DFT results

Task: estimate the r2SCAN result for an added nitrogen atom in amorphous TiN (mean value for the set of cells) (remark: not checked against measurements; a most stable site has a host atom moved to another place, and a lower one may have been missed; a learned potential made the glass).
Answer: zero-point energy correction to E_sol at the most stable site, N₂(g) reference 0.02 eV

Task: estimate the r2SCAN result for an O atom (bonded to 2 Ga; 3.95 Å from the defect) at an O vacancy (charge +2; the missing O was bonded to 3 Ga and 1 Zn; nearest metals Zn at 2.3 Å, Ga at 2.4 Å, Ga at 2.5 Å, Ga at 2.6 Å and Ga at 3.2 Å) in amorphous Ga-Zn oxide (Ga:Zn = 5:1) (remark: not checked against measurements; a learned potential made the glass; includes a lasting rearrangement of the glass; without the cell's charged background, about 0.2 eV higher per unit of positive charge; with the core hole its sign may differ).
Answer: O 1s XPS binding energy shift (initial-state approximation) referenced to the mean of all O sites in the defect-free film -0.82 eV and initial-state O 1s core-level shift (CLS) from the same atom's binding energy in the pristine structure 0.09 eV

Q: What does rev-vdW-DF2 give for SiH3CH3 adsorbed on Si-terminated NiSi2(111) precovered with 7.8 CO per nm² (1.15 nm² cell) (remark: an adsorbed state may be short-lived; the layer has a lower arrangement that the search missed; the layer is metastable)?
A: The sum of net atomic Bader charges over the adsorbate is 0.02 e, the ΔΦ_ads is -0.12 eV and the ω_max of the adsorbate (harmonic) is 3036 1/cm.

Q: What does rev-vdW-DF2//r2SCAN+rVV10 give for the reaction La* + 3 Cl* + 3 HBr(g) → La vacancy + LaBr3(g) + 3 HCl(g) at a top La atom (originally bonded to 8 Cl) on LaCl₃(10-10) facet (1.96 nm² surface cell) (remark: r2SCAN+rVV10 missed its lab check on which materials etch)?
A: The ΔE_rxn per atom removed (overall reaction) is 4.39 eV.

Task: estimate the harmonic transition-state theory on rev-vdW-DF2 result for the reaction Al(CH3CH(CH2)CH3)2* + ZrCp2Cl2* → Al(CH3CH(CH2)CH3)2Cl* + ZrCp2Cl* on Al-terminated D023-ZrAl3(110) (remark: this method missed its lab check on barriers).
Answer: log10 of the forward rate constant in s⁻¹ at 200 °C, per site at unit coverages 4.7, log10 of the forward rate constant in s⁻¹ at 300 °C, per site at unit coverages 5.8, log10 of the forward rate constant in s⁻¹ at 400 °C, per site at unit coverages 6.5 and log₁₀(k_−1/s⁻¹), reverse step, per site with θ = 1 for each reacting adsorbate, T = 300 °C 2.8

Q: What does PBEsol + Kubo-Greenwood give for atomic site-swapping disorder in Ru₂Al₃ (space group I4/mmm) (order parameter η = 0.50 (η = 1 ordered, η = 0 random), parallel initial spins, ions fixed at their sites, isotropic average over directions) (remark: not checked against measurements; a cell changed shape, which a film might not allow; relaxed without spin)?
A: The spin-up residual resistivity (spin parallel to the initial moments) is 480 μΩ cm and the residual resistivity ρ_↓ of the spin channel antiparallel to the initial magnetic moments is 480 μΩ cm.

Q: What does RPBE//rev-vdW-DF2 give for the reaction WOCl4* → WCl4* + O* on Si-terminated tetragonal WSi2(112) precovered with 12.1 O per nm² (1.24 nm² cell) (remark: the surface itself rearranges; it may split as it lands; the barrier may be far too high, as the path may not begin at the reactant's lowest pose; the layer rearranges into a higher form than its reference, and a lower one may exist; may include a further rebuilding of the surface)?
A: The activation barrier relative to the adsorbed reactant is 3.19 eV.

Q: What does DD-r2SCAN give for a Co-on-Mg substitution (Co_Mg) in MgO (space group Fm-3m) (total spin moment of 2 μB in the +1 charge state and 3 μB in the 0 charge state, with a metastable structure in the +1 charge state) (remark: a lower electronic state was found)?
A: The (+/0) defect level above the top of the valence band is 1.97 eV and the (+/0) defect level below the bottom of the conduction band is 6.66 eV.

Q: What does r2SCAN+rVV10 on rescaled rev-vdW-DF2 geometries give for Pd substituting for one Ni atom 1.7 Å beneath the (100) surface of ferromagnetic Ni (remark: the same calculation in rev-vdW-DF2 missed its lab check on pure metals)?
A: The substitution energy of Pd for Ni relative to solid Pd and ferromagnetic bulk Ni is 0.31 eV and the E_seg (vs. equivalent site 5.2 Å deep, negative when this site is preferred) is 0.04 eV.

Task: estimate the PBEsol result for tungsten diffusion along the CSL heterointerface of Rh(111) and Ta-terminated TaN(0001) in the WC structure (16:13 lattice match, 13.9° rotation, strains of 1.5% and 1.5% in TaN) (remark: the same calculation in r2SCAN missed its lab check; an idealized interface; metastable, as the host can rebuild around the defect).
Answer: migration barrier of the W_Rh–V_Rh complex in the [-101] direction 2.62 eV and migration barrier of the W_Rh–V_Rh complex in the [1-21] direction 2.62 eV

Task: estimate the r2SCAN result for Hf_i in amorphous ZrB₂ (relaxed from the largest voids, site-averaged) (remark: this method missed its lab check; a learned potential made the glass; other atoms move most in some hops; the glass settled further at some sites; single hops understate the barrier to diffusion).
Answer: lowest single-hop migration barrier 4.05 eV and E_sol at the TS of the minimum-barrier hop (vs. bulk Hf) 4.07 eV

Q: What does r2SCAN give for antipolar orthorhombic Pbca ZrO₂ with an yttrium cation fraction of 12.5% and a compensating oxygen-vacancy concentration of 3.12% of O sites (ε_xx = ε_yy = 0% referred to the polar phase's (111) plane, this phase's own lowest-energy orientation, one SQS realization, Zr₂₈Y₄O₆₂) (remark: not checked against measurements)?
A: The pseudocubic short-axis length is 5.098 angstrom, the intermediate edge length of the pseudocubic cell is 5.166 angstrom and the max(a_pc, b_pc, c_pc) is 5.268 angstrom.

Q: What does r2SCAN+rVV10 give for a shorted capacitor of wurtzite Al0.67Sc0.33N (0001) between Pd(110) electrodes (8 cation planes thick, ordered alloy with zigzag chains of the rarer cation, fcc Pd strained to fit the film, abrupt single-domain model, at the interface that the polarization points toward) (remark: not checked against measurements; the electrode is strained by up to 5.6%; an electrode reconstructed)?
A: The areal density of Sc(film)–Pd(electrode) contacts is 15.7 per nm², the smallest interatomic separation between film-side Sc and electrode-side Pd is 2.64 angstrom and the mean interfacial bond length between film Sc and electrode Pd is 2.99 angstrom.

Task: estimate the BEEF-vdW on rev-vdW-DF2 geometries result for an ordered monolayer of the sulfonic acid C10H5F17O3S (R-SO3H → RSO3* + ½ H2, R = 1H,1H,2H,2H-perfluorodecyl) on clean cobalt (0001) surface (grafting density 3.81 molecules/nm², 2 per simulation cell) (remark: this kind of calculation missed its lab check; such changes were mostly too negative).
Answer: work function shift ΔΦ on coating -0.29 eV

Task: estimate the PBEsol on HSE06 geometries result for Sc on Ga's site next to interstitial F in wurtzite GaN (space group P63mc) (charge 0, spin 1/2, about Cs symmetry, nucleus: F with 1 Sc at 1.94 Å and 1 N at 2.17 Å, part of the defect, 2.17 Å from the atom with the most spin) (remark: this charge is never the stable one).
Answer: Voronoi atomic spin population ρ 0.090 electrons

Q: What does PBEsol give for the Co impurity on the (111) surface of Cu (space group Fm-3m) (substitutional Co in the topmost Cu layer at the base of a close-packed step (type B, triangular microfacet), Co–Co spacing 7.6 Å along the step, unreconstructed vicinal (332) with 11.7 Å terraces)?
A: The Co magnetic moment is 1.1 μ_B.

Q: What does RPBE-D3//r2SCAN+rVV10 give for CHF₃ on a Ge(100)-(2×1) slab whose dimers each hold one OH and one H, with all OH on the same side of the row (molecular adsorbate, areal density 0.78 nm⁻²) (remark: not checked against measurements)?
A: The binding energy to the surface (negative if bound) is -0.26 eV.

Task: estimate the r2SCAN result for an interstitial O₂ molecule in amorphous In-Ga-Zn oxide (In:Ga:Zn = 3:1:1) (next to a void, where at charge 0 it settles as molecular O₂ in the triplet state, both O atoms lacking bonds to metal cations) (remark: a learned potential made the glass; not checked against measurements, and a related check on crystals missed; one site in one model; includes a lasting rearrangement of the glass).
Answer: defect correlation energy U_eff -0.11 eV

Q: What does HSE06 on r2SCAN geometries give for an In atom (bonded to 5 O and 1 H; to 6 O without the defect; 1.96 Å from the defect) at an O vacancy holding two H (charge 0; as two H on metals; the missing O was bonded to 3 In and 1 Zn; nearest metals In at 2.0 Å, In at 2.1 Å, Zn at 2.5 Å, In at 2.6 Å and Zn at 3.2 Å) in amorphous In-Ga-Zn oxide (In:Ga:Zn = 2:1:3) (remark: such values missed their lab check, which had only other elements; a learned potential made the glass)?
A: The ¹¹⁵In NMR quadrupolar coupling parameter C_Q is 105 MHz.

Task: estimate the r2SCAN result for polar orthorhombic (Pca21) Hf0.25Zr0.75O2 with Sr on 6.25% of the cation sites and compensating vacancies on 3.12% of the O sites (stress-free, one quasi-random Zr23Hf7Sr2O62 cell, uniform polarization reversal with oxygen crossing the cation planes, through Pbcm) (remark: the same calculation in r2SCAN+rVV10 missed its lab check; real films switch at far lower fields).
Answer: E_c,int from the path's maximum slope, forward direction 16.7 MV/cm and E_c,int from the path's maximum slope, backward direction 16.7 MV/cm

Task: estimate the r2SCAN on r2SCAN+rVV10 geometries result for one NH3 molecule in silicon-rich hydrogenated amorphous silicon nitride (SiN:H) with 13% H (modelled as Si52N56H16) (remark: not checked against measurements; the glass is a bond-switching model; for the intact gas, which may also react with the glass).
Answer: median over 5 cells of the minimum solution energy (relative to the free gas, negative if bound) -0.27 eV

Task: estimate the HSE06 result for a K interstitial defect (Kᵢ) in 2H-MoTe₂ (remark: a lower state may be missing; a less sure level; this method missed its lab check).
Answer: (+/0) defect level above the top of the valence band 1.08 eV and (+/0) defect level below the bottom of the conduction band 0.13 eV

Q: What does r2SCAN+rVV10 give for antipolar orthorhombic (Pbca) Hf0.5Zr0.5O2 with Ba on 3.12% of the cation sites and compensating vacancies on 1.56% of the O sites (clamped to the polar phase's (111) plane at 0% biaxial strain, in its own lowest orientation, one quasi-random Zr16Hf15BaO63 cell)?
A: The ECN of O is 3.3 and the mean bond length at O sites is 2.139 angstrom.

Q: What does ωB97M-V/SMD//B3LYP-D4 give for the intermediate in the aqueous oxidation of the Si-Ge bond of Si(OH)3-GeH3 (a cluster model of SiGe) by H2O2 with NH3 (3 further explicit waters, etchant at 1 mol/L, its parts already together, multistep oxidation; at this point: adduct)?
A: The Wiberg bond order (WBO) of the silicon–germanium bond to the leaving group is 0.79, the intrinsic atomic orbital partial charge on the central silicon atom is 1.57 e and the IAO partial charge of the leaving germanium atom is 0.07 e.

Task: estimate the harmonic transition-state theory on rev-vdW-DF2 result for cyclo[CH(SiH₃)CHCHCHCH]* → cyclo[CH(SiH₂)CHCHCHCH]* + H* on Si/Ti-terminated Ti₅Si₃(0001) (remark: this method missed its lab check on barriers; the program warned about an electronic state; it probably has a faster way to split).
Answer: decadic logarithm of the forward rate coefficient in s⁻¹ at 200 °C 9.4, decadic logarithm of the forward rate coefficient in s⁻¹ at 300 °C 10.0, decadic logarithm of the forward rate coefficient in s⁻¹ at 400 °C 10.5, log₁₀(k_−1/s⁻¹), reverse step, per site with θ = 1 for each reacting adsorbate, T = 300 °C -1.2 and log10 of the reaction probability per incident gas molecule at 300 °C 0.0

Q: What does r2SCAN on HSE06 geometries give for the complex formed by a N-on-O substitution and a Zr-on-Si substitution (N_O–Zr_Si) in low quartz (SiO₂) (charge +2, spin 1/2, about C1 symmetry, nucleus: Si with 4 O at 1.58 to 1.74 Å, 2.74 Å from the atom with the most spin)?
A: The Voronoi atomic spin population ρ is 0.003 electrons.

Q: What does rev-vdW-DF2 give for the band of the symmetric Rh-F stretch of F bonded to three Rh (one mode per cell) at the reacting site before the step F* + BF2* → BF3 (earlier: BF3 dissociates at its bond to F) on bare Rh(111) (1.0 nm² cell) (remark: such values missed their lab check in r2SCAN+rVV10)?
A: The wave number (harmonic) is 352 1/cm.

Task: estimate the PBEsol result for the band of the O-H stretch of hydrogen-bonded OH bonded to Ga and In (the higher in wavenumber of 2 such; one mode per cell) at the reacting site before the step O-H* + O-WF5* → (O)2WF4* + HF (earlier: WF6 binds at O-H and loses F as HF) on amorphous InGaZnO4 with 6.9 OH per nm² (1.2 nm² cell) (remark: not checked against measurements; one small patch, and a learned potential made the glass).
Answer: integrated IR absorption intensity per cell, polarised along the surface normal 29 km/mol

Q: What does PBEsol on HSE06 geometries give for Si on Ga's site with added H (charge +2; 1.8 Å into the amorphous InGa3Zn2O8 from the interface; nearest its centre are O at 0.9 Å, H at 1.7 Å and Si at 1.7 Å) in a stack of amorphous HfO2 on amorphous InGa3Zn2O8 (remark: atoms' shifts narrowly missed their lab check; one small model of the interface; includes a wider rearrangement of the stack)?
A: The defect-induced initial-state O 1s CLS of a single atom at 0.9 Å from the centre of the defect is 0.68 eV, the defect-induced initial-state O 1s CLS of a single atom at 2.3 Å from the centre of the defect is 0.22 eV, the defect-induced initial-state O 1s CLS of a single atom at 2.4 Å from the centre of the defect is 1.77 eV, the defect-induced initial-state Ga 2p CLS of a single atom at 2.5 Å from the centre of the defect is 0.85 eV, the defect-induced initial-state O 1s CLS of a single atom at 2.6 Å from the centre of the defect is 0.48 eV and the defect-induced initial-state O 1s CLS of a single atom at 2.8 Å from the centre of the defect is 0.62 eV.

Task: estimate the RPBE//rev-vdW-DF2 result for SiH₃SiHSiH₃ at Ni-terminated Ni₂Si(100) (δ phase, b < a < c axis convention) precovered by 5.7 CO per nm² (surface cell area 1.05 nm²) (remark: the same calculation in rev-vdW-DF2 missed its lab check on clean surfaces; the layer rearranges into a higher form than its reference, and a lower one may exist; an adsorbate has partly split; a bond is so stretched that an adsorbate may be little more than its pieces; an adsorbed state may be short-lived).
Answer: change in E_ads with respect to the pristine surface (positive = less strongly bound) 2.60 eV

Q: What does r2SCAN give for a metal with a share of the trapped electrons at an O vacancy (charge 0) in amorphous In-Ga oxide (In:Ga = 2:1) (remark: such values missed their lab check, which had only other elements; a learned potential made the glass; some sites may ionize in a larger cell; some sites aren't minima in HSE06; some sites include a lasting rearrangement of the glass)?
A: The average absolute ¹¹⁵In quadrupole coupling constant C_Q for the 19 sites where In is bonded to 5 O is 180 MHz.

Q: What does LAK with a full core hole on r2SCAN geometries give for an O atom (neighbours Zn at 1.90 Å (which has 4 O), Zn at 2.04 Å (4 O), In at 2.14 Å (5 O), In at 2.39 Å (6 O)) in amorphous 1:1:2 indium-gallium-zinc oxide (defect-free quenched configuration #8, spectral broadening 1 eV, measured ZnO peak used as the energy calibration standard) (remark: not checked against measurements; a learned potential made the glass)?
A: The peak absorption cross section at the oxygen K edge (1st peak out of 4) is 0.98 Mb, the O K-edge absorption cross section at the 2nd of 4 peaks is 0.64 Mb, the absolute height of the 3rd of 4 oxygen K-edge absorption peaks is 0.61 Mb and the O K-edge absorption cross section at the 4th of 4 peaks is 0.45 Mb.